BaPb [Cmcm, no. 63] by DFT-r2SCAN → calculated band gap 0.00 eV